Simulation summary

extra H atom at the dangling bond of a C atom bound to three Si atoms near the interface in model 3 of SiO$_2$ on the (0001) and (000-1) faces of 4H-SiC, distance from interface 2 0.9 Å, within 4H-SiC, (000-1) C-face in contact with SiO$_2$ | r²SCAN (remark: one site in one model; a lower structure may be missing; the same calculation in HSE06 missed its lab check) | binding energy (positive if bound) relative to a free H atom (charge 0 before and after): 4.44 eV | binding energy (positive if bound) relative to a free H atom (Fermi level at the VBM of 4H-SiC): 4.44 eV | binding energy (positive if bound) relative to a free H atom (Fermi level at mid-gap of 4H-SiC): 4.44 eV | binding energy (positive if bound) relative to a free H atom (Fermi level at the CBM of 4H-SiC): 3.26 eV
a Si vacancy with added H near the interface of SiO2 on Si(001) (model 3), 3.4 Å into the Si from interface 1 | r²SCAN (remark: one site in one model; includes a wider rearrangement of the stack; not checked against measurements) | binding energy (positive if bound) relative to a free H atom (charge -1 before and after): 3.13 eV | binding energy (positive if bound) relative to a free H atom (charge -2 before and after): 2.95 eV | binding energy (positive if bound) relative to a free H atom (Fermi level at the CBM of Si): 3.13 eV
H-decorated O vacancy near the interface of amorphous Al$_2$O$_3$ on amorphous In$_3$GaZn$_2$O$_8$, z = 2.6 Å into amorphous In$_3$GaZn$_2$O$_8$, with z = 0 at interface 1 | HISS (remark: one site in one model; the defect moves or rebonds away from this site; a lower structure may be missing; the passivant doesn't stay bonded at the defect; includes a wider rearrangement of the stack; its depth differs with its charge; not checked against measurements) | binding energy (positive if bound) relative to a free H atom (Fermi level at the VBM of amorphous In3GaZn2O8): 6.43 eV | binding energy (positive if bound) relative to a free H atom (Fermi level at mid-gap of amorphous In3GaZn2O8): 4.83 eV
an O vacancy with added H near the interface of HfO2 on Si(001), 0.3 Å into the amorphous HfO2 from interface 1, the upper (001) face of Si against HfO2 | HISS (remark: one site in one model; the passivant doesn't stay bonded at the defect; its depth differs with its charge; not checked against measurements) | binding energy (positive if bound) relative to a free H atom (charge +1 before and after): 3.70 eV
H-decorated O vacancy near the interface of amorphous HfO$_2$ on amorphous In$_3$GaZn$_2$O$_8$, z = 0.5 Å into amorphous In$_3$GaZn$_2$O$_8$, with z = 0 at interface 1 | HSE06 (remark: one site in one model; a lower structure may be missing; the passivant doesn't stay bonded at the defect; not checked against measurements) | binding energy (positive if bound) relative to a free H atom (charge +2 before and after): 2.44 eV | binding energy (positive if bound) relative to a free H atom (Fermi level at the VBM of amorphous In3GaZn2O8): 4.68 eV | binding energy (positive if bound) relative to a free H atom (Fermi level at mid-gap of amorphous In3GaZn2O8): 3.55 eV
As dangling bond (backed by one As, one Ga and one In) with added H near the interface of Al2O3 on As-terminated In0.5Ga0.5As(001), top interface Al$_2$O$_3$/In$_{0.5}$Ga$_{0.5}$As(001) with As termination, no. 1, 0.9 Å on the In$_{0.5}$Ga$_{0.5}$As side | HISS (remark: one site in one model; a lower structure may be missing; includes a wider rearrangement of the stack; the defect moves or rebonds away from this site; not checked against measurements) | binding energy (positive if bound) relative to a free H atom (Fermi level at the CBM of In0.5Ga0.5As): 2.54 eV
hydrogen-decorated oxygen vacancy close to the a-Al$_2$O$_3$/bixbyite-In$_2$O$_3$(001) interface, z = 1.2 Å into amorphous Al$_2$O$_3$, with z = 0 at interface 1 | HSE06 (remark: one site in one model; a lower structure may be missing; the passivant doesn't stay bonded at the defect; includes a wider rearrangement of the stack; its depth differs with its charge; not checked against measurements) | binding energy (positive if bound) relative to a free H atom (Fermi level at the VBM of bixbyite In2O3): 5.76 eV | binding energy (positive if bound) relative to a free H atom (Fermi level at mid-gap of bixbyite In2O3): 4.46 eV | binding energy (positive if bound) relative to a free H atom (Fermi level at the CBM of bixbyite In2O3): 3.16 eV
V_O with added H near the a-SiO$_2$/a-InGaZnO$_4$ interface (model 2), z = 1.7 Å into amorphous SiO$_2$, with z = 0 at interface 1 | r²SCAN (remark: one site in one model; includes a wider rearrangement of the stack; the passivant doesn't stay bonded at the defect; an unsure charge correction; not checked against measurements) | binding energy (positive if bound) relative to a free H atom (Fermi level at the VBM of amorphous InGaZnO4): 5.30 eV | binding energy (positive if bound) relative to a free H atom (Fermi level at mid-gap of amorphous InGaZnO4): 4.55 eV
Sn_Ga with added H near the a-Al$_2$O$_3$/a-InGa$_3$Zn$_2$O$_8$ interface, z = 6.3 Å into amorphous InGa$_3$Zn$_2$O$_8$, with z = 0 at interface 1 | r²SCAN (remark: one site in one model; not checked against measurements) | binding energy (positive if bound) relative to a free H atom (charge +1 before and after): 1.15 eV
a Ga dangling bond (backed by three N) with added H near the interface of SiO2 on the polar faces of GaN, 0.7 Å into the GaN from interface 1, the Ga face, (0001), of GaN against SiO2 | HSE06 (remark: one site in one model; a lower structure may be missing; not checked against measurements) | binding energy (positive if bound) relative to a free H atom (charge 0 before and after): 3.34 eV | binding energy (positive if bound) relative to a free H atom (Fermi level at the CBM of GaN): 3.34 eV
nitrogen dangling bond (two silicon neighbors) with added hydrogen close to the interface between Si$_3$N$_4$ and (001) silicon, z = 0.1 Å into Si, with z = 0 at interface 2 | HSE06 (remark: one site in one model; a lower structure may be missing; this method missed its lab check) | binding energy (positive if bound) relative to a free H atom (charge 0 before and after): 4.21 eV | binding energy (positive if bound) relative to a free H atom (Fermi level at the VBM of Si): 4.21 eV | binding energy (positive if bound) relative to a free H atom (Fermi level at mid-gap of Si): 3.75 eV | binding energy (positive if bound) relative to a free H atom (Fermi level at the CBM of Si): 3.19 eV
Sn_Ga with added H near the a-HfO$_2$/a-InGa$_3$Zn$_2$O$_8$ interface, z = 6.3 Å into amorphous InGa$_3$Zn$_2$O$_8$, with z = 0 at interface 1 | HISS (remark: one site in one model; not checked against measurements) | binding energy (positive if bound) relative to a free H atom (Fermi level at the VBM of amorphous InGa3Zn2O8): 6.05 eV | binding energy (positive if bound) relative to a free H atom (Fermi level at mid-gap of amorphous InGa3Zn2O8): 4.15 eV | binding energy (positive if bound) relative to a free H atom (Fermi level at the CBM of amorphous InGa3Zn2O8): 2.24 eV
O dangling bond (backed by three Hf) with added H near the interface of amorphous HfO2 on monolayer MoS2, z = 2.0 Å into amorphous HfO$_2$, with z = 0 at interface 1 | HISS (remark: one site in one model; the carrier is trapped on other atoms nearby; a lower structure may be missing; not checked against measurements) | binding energy (positive if bound) relative to a free H atom (charge 0 before and after): 4.68 eV | binding energy (positive if bound) relative to a free H atom (Fermi level at the VBM of monolayer MoS2): 4.68 eV
Mg_Zn with added H near the a-Al$_2$O$_3$/a-InGaZn$_4$O$_7$ interface, z = 2.4 Å into amorphous InGaZn$_4$O$_7$, with z = 0 at interface 1 | r²SCAN (remark: one site in one model; not checked against measurements) | binding energy (positive if bound) relative to a free H atom (Fermi level at the VBM of amorphous InGaZn4O7): 4.35 eV | binding energy (positive if bound) relative to a free H atom (Fermi level at mid-gap of amorphous InGaZn4O7): 3.69 eV | binding energy (positive if bound) relative to a free H atom (Fermi level at the CBM of amorphous InGaZn4O7): 3.03 eV
Mg on In's site with added H near the interface of amorphous HfO2 on amorphous In2O3, 3.0 Å into the amorphous In2O3 from interface 1 | HISS (remark: one site in one model; not checked against measurements) | binding energy (positive if bound) relative to a free H atom (charge 0 before and after): 5.51 eV | binding energy (positive if bound) relative to a free H atom (Fermi level at the CBM of amorphous In2O3): 3.65 eV
N dangling bond (backed by two Si) with added H near the interface of SiO2 on Si3N4, z = 5.1 Å into amorphous Si$_3$N$_4$, with z = 0 at interface 1 | HISS (remark: one site in one model; a lower structure may be missing; not checked against measurements) | binding energy (positive if bound) relative to a free H atom (charge 0 before and after): 4.85 eV | binding energy (positive if bound) relative to a free H atom (Fermi level at the VBM of amorphous Si3N4): 4.85 eV | binding energy (positive if bound) relative to a free H atom (Fermi level at mid-gap of amorphous Si3N4): 4.03 eV | binding energy (positive if bound) relative to a free H atom (Fermi level at the CBM of amorphous Si3N4): 0.05 eV
N_O with added H near the a-Al$_2$O$_3$/a-InGaZnO$_4$ interface, z = 2.5 Å into amorphous InGaZnO$_4$, with z = 0 at interface 1 | HISS (remark: one site in one model; includes a wider rearrangement of the stack; its depth differs with its charge; the passivant doesn't stay bonded at the defect; not checked against measurements) | binding energy (positive if bound) relative to a free H atom (charge +3 before and after): 3.33 eV | binding energy (positive if bound) relative to a free H atom (Fermi level at the VBM of amorphous InGaZnO4): 6.16 eV | binding energy (positive if bound) relative to a free H atom (Fermi level at mid-gap of amorphous InGaZnO4): 4.38 eV
H-decorated O vacancy near the interface of amorphous HfO$_2$ on amorphous InGaZnO$_4$, z = 0.0 Å into amorphous HfO$_2$, with z = 0 at interface 1 | HSE06 (remark: one site in one model; includes a wider rearrangement of the stack; a lower structure may be missing; the passivant doesn't stay bonded at the defect; its depth differs with its charge; not checked against measurements) | binding energy (positive if bound) relative to a free H atom (Fermi level at the VBM of amorphous InGaZnO4): 5.67 eV | binding energy (positive if bound) relative to a free H atom (Fermi level at mid-gap of amorphous InGaZnO4): 4.35 eV | binding energy (positive if bound) relative to a free H atom (Fermi level at the CBM of amorphous InGaZnO4): 3.04 eV
N_O with added H near the a-HfO$_2$/a-InGaZn$_4$O$_7$ interface, z = 2.7 Å into amorphous InGaZn$_4$O$_7$, with z = 0 at interface 1 | r²SCAN (remark: one site in one model; not checked against measurements) | binding energy (positive if bound) relative to a free H atom (charge 0 before and after): 4.13 eV | binding energy (positive if bound) relative to a free H atom (Fermi level at the CBM of amorphous InGaZn4O7): 3.98 eV
N dangling bond (backed by three Ga) with added H near the interface of Al2O3 on Al0.25Ga0.75N(0001), N-face Al$_{0.25}$Ga$_{0.75}$N(000-1)/Al$_2$O$_3$, interface no. 2, 1.2 Å on the Al$_{0.25}$Ga$_{0.75}$N side | HISS (remark: one site in one model; a lower structure may be missing; not checked against measurements) | binding energy (positive if bound) relative to a free H atom (charge 0 before and after): 4.83 eV | binding energy (positive if bound) relative to a free H atom (Fermi level at the VBM of Al0.25Ga0.75N): 4.83 eV | binding energy (positive if bound) relative to a free H atom (Fermi level at mid-gap of Al0.25Ga0.75N): 4.52 eV | binding energy (positive if bound) relative to a free H atom (Fermi level at the CBM of Al0.25Ga0.75N): 2.22 eV